DFT results

We ran r2SCAN on Mg2Rh2PdZn5 (P4/mbm) and found that its EFG tensor eigenvalue Vzz for Pd is 2.16 ×10²¹ V/m², its Pd-site field-gradient asymmetry parameter is 0.00, its absolute value of the nuclear quadrupole coupling constant of palladium is 34.5 MHz and its highest pure quadrupole resonance frequency of palladium is 10.4 MHz.

When Mg₂TaN₃ (Cmc2₁) is calculated with r2SCAN, the EFG tensor eigenvalue Vzz for Mg is -0.91 ×10²¹ V/m², the Mg-site field-gradient asymmetry parameter is 0.91, the absolute value of the nuclear quadrupole coupling constant of magnesium is 4.39 MHz, the highest pure quadrupole resonance frequency of magnesium is 1.18 MHz, the EFG tensor eigenvalue Vzz for Ta is 13.6 ×10²¹ V/m² and the Ta-site field-gradient asymmetry parameter is 0.93.

When TlCuPu₂S₄ (Cmcm) is calculated with r2SCAN, the EFG tensor eigenvalue Vzz for Tl is 5.48 ×10²¹ V/m², the Tl-site field-gradient asymmetry parameter is 0.30, the EFG tensor eigenvalue Vzz for Cu is -1.64 ×10²¹ V/m², the Cu-site field-gradient asymmetry parameter is 0.70, the absolute value of the nuclear quadrupole coupling constant of copper is 8.73 MHz and the highest pure quadrupole resonance frequency of copper is 4.71 MHz.

When LiWP2O7 (P21) is calculated with r²SCAN+U, the EFG tensor eigenvalue Vzz for Li is 0.139 ×10²¹ V/m², the Li-site field-gradient asymmetry parameter is 0.89, the absolute value of the nuclear quadrupole coupling constant of lithium is 0.134 MHz, the highest pure quadrupole resonance frequency of lithium is 0.076 MHz, the EFG tensor eigenvalue Vzz for W is 4.66 ×10²¹ V/m² and the W-site field-gradient asymmetry parameter is 0.84.